According to rev-vdW-DF2, Ir(cyclo[C(CHCH3)CHCHCHCH]) adsorbed at the (111) face of Ir has a shortest Ir-Ir bond length at the adsorbate/surface interface of 2.50 Å, a d_min(C–Ir), adsorbate C to surface Ir of 2.20 Å, a max. C-C bond length (adsorbate) of 1.53 Å and a maximum Ir-C bond length within the adsorbate of 2.24 Å.
According to rev-vdW-DF2, adsorbed IrF5 on Al/Ir-terminated IrAl(110) (remark: some starts fell apart, so it may be short-lived) has a shortest Ir-Ir bond length at the adsorbate/surface interface of 2.52 Å, a d_min(F–Al), adsorbate F to surface Al of 1.85 Å and a maximum Ir-F bond length within the adsorbate of 2.06 Å.